Computed values

1. Ti2Nb3Ru5 in No. 12: HSE (remark: doubtful: it includes the strain energy of another functional's geometry) ΔE_f -0.61 eV atom⁻¹
2. AuGaSe2 in I-42m: HSE ΔE_f -0.44 eV atom⁻¹
3. Ta6WMo5 in No. 71: rev-vdW-DF2 (remark: doubtful: it includes the strain energy of another functional's geometry) ΔE_f -0.18 eV atom⁻¹
4. Li2In4Bi2SeS3 in No. 5: r²SCAN ΔE_f -0.68 eV atom⁻¹
5. In3GaTe2S2 in Pm: r²SCAN (remark: doubtful: it includes the strain energy of another functional's geometry) ΔE_f -0.50 eV atom⁻¹
6. La8Pt2Se2TeS3 in No. 12: GGA-PBEsol ΔE_f -1.75 eV atom⁻¹
7. Cs2KRbTe4Se2 in No. 8: HSE ΔE_f -0.81 eV atom⁻¹
8. Ir8Te3S9 in No. 1: PET-OMAD-S+D3(BJ) (machine-learned potential) ΔE_f -0.32 eV atom⁻¹